Task: estimate the PET-OMat-S (machine-learned potential) result for Ga2PSb [P-4m2, No. 115] (cell parameters taken from In2PSb).
Answer: elastic constant C44 27.92 GPa, Poisson's ratio (Hill average) 0.007, longitudinal speed of sound in a polycrystal 3.613 km/s, transverse speed of sound in a polycrystal 2.545 km/s and elastic Debye temperature 260.9 K

Q: What does PET-MAD-S 1.6 (machine-learned potential) give for In2AsSb [P-4m2, No. 115]?
A: The elastic constant C44 is 29.76 GPa, the Poisson's ratio (Hill average) is 0.305, the Vickers hardness (empirical estimate) is 3.310 GPa, the longitudinal speed of sound in a polycrystal is 3.731 km/s, the transverse speed of sound in a polycrystal is 1.977 km/s and the elastic Debye temperature is 208.2 K.

Task: estimate the DFT-LDA result for LiZn [Fd-3m, No. 227].
Answer: elastic constant C44 58.05 GPa, Poisson's ratio (Hill average) 0.249, longitudinal speed of sound in a polycrystal 4.700 km/s, transverse speed of sound in a polycrystal 2.719 km/s and elastic Debye temperature 380.6 K

Q: What does PET-MAD-S 1.6 (machine-learned potential) give for Cd2HgSe3 [P3m1, No. 156]?
A: The elastic constant C44 is 12.32 GPa, the Poisson's ratio (Hill average) is 0.363, the longitudinal speed of sound in a polycrystal is 3.257 km/s, the transverse speed of sound in a polycrystal is 1.508 km/s and the elastic Debye temperature is 164.3 K.

Task: estimate the GFN1-xTB (tight binding) result for Ga5AlN6 [R3, No. 146].
Answer: elastic constant C44 41.72 GPa, Poisson's ratio (Hill average) 0.274, Vickers hardness (empirical estimate) 7.853 GPa, longitudinal speed of sound in a polycrystal 5.806 km/s, transverse speed of sound in a polycrystal 3.241 km/s and elastic Debye temperature 458.7 K

Q: What does DFT (PBE) give for body-centered cubic potassium?
A: The elastic constant C44 is 4.13 GPa and the Poisson's ratio (Hill average) is 0.320.
Measurements on it find a C44 of 1.88 GPa (cubic, single crystal, 295 K) and a Poisson's ratio of 0.35 (bcc, 298 K, annealed).

Task: estimate the DFT (PBE) result for magnesium germanium nitride (MgGeN2) [P3m1, No. 156].
Answer: elastic constant C44 54.84 GPa, Poisson's ratio (Hill average) 0.268, longitudinal speed of sound in a polycrystal 7.234 km/s, transverse speed of sound in a polycrystal 4.070 km/s and elastic Debye temperature 583.6 K

Q: What does PET-OMAD-S (machine-learned potential) give for SnGe2SeTe2 [P3m1, No. 156]?
A: The elastic constant C44 is 35.67 GPa, the Poisson's ratio (Hill average) is 0.235, the longitudinal speed of sound in a polycrystal is 3.415 km/s, the transverse speed of sound in a polycrystal is 2.010 km/s and the elastic Debye temperature is 223.1 K.

Task: estimate the MACE-MPA-0 (machine-learned potential) result for Cd6As3Bi [R-3m, No. 166].
Answer: elastic constant C44 4.78 GPa

Task: estimate the MACE-MPA-0 (machine-learned potential) result for TiCo2Ta [P4/mmm, No. 123] (remark: not the ground state).
Answer: elastic constant C44 48.02 GPa, Poisson's ratio (Hill average) 0.453, longitudinal speed of sound in a polycrystal 4.549 km/s, transverse speed of sound in a polycrystal 1.329 km/s and elastic Debye temperature 187.8 K

Task: estimate the SevenNet-0 (machine-learned potential) result for Mg3O2S [P-3m1, No. 164].
Answer: elastic constant C44 54.52 GPa, Poisson's ratio (Hill average) 0.265, longitudinal speed of sound in a polycrystal 7.317 km/s, transverse speed of sound in a polycrystal 4.139 km/s and elastic Debye temperature 595.3 K

Task: estimate the PET-OMat-S (machine-learned potential) result for PbSi3C4 [P3m1, No. 156].
Answer: elastic constant C44 99.88 GPa

Q: What does PET-OMat-S (machine-learned potential) give for Co6Ag [P-3m1]?
A: The elastic constant C44 is 49.36 GPa, the Poisson's ratio (Hill average) is 0.320, the longitudinal speed of sound in a polycrystal is 5.290 km/s, the transverse speed of sound in a polycrystal is 2.723 km/s and the elastic Debye temperature is 397.4 K.

Task: estimate the DFT (PBEsol) result for L12 Pt3Ga [Pm-3m, No. 221].
Answer: elastic constant C44 112.5 GPa, Poisson's ratio (Hill average) 0.332, longitudinal speed of sound in a polycrystal 4.513 km/s, transverse speed of sound in a polycrystal 2.263 km/s and elastic Debye temperature 308.5 K

Task: estimate the SevenNet-l3i5+D3(BJ) (machine-learned potential) result for HfSiC2 [P63mc, No. 186].
Answer: elastic constant C44 27.41 GPa and Poisson's ratio (Hill average) 0.358

Task: estimate the GFN1-xTB (tight binding) result for Ga3ScO6 [R3, No. 146].
Answer: elastic constant C44 34.27 GPa, Poisson's ratio (Hill average) 0.344, longitudinal speed of sound in a polycrystal 5.674 km/s, transverse speed of sound in a polycrystal 2.767 km/s and elastic Debye temperature 428.5 K